Computed values

crystal; symmetry; functional; remark; ω_max(Γ) [cm^-1]
AgSi₂AsP₂; Cc; PET-OMat-S (machine-learned potential); without LO-TO splitting; 487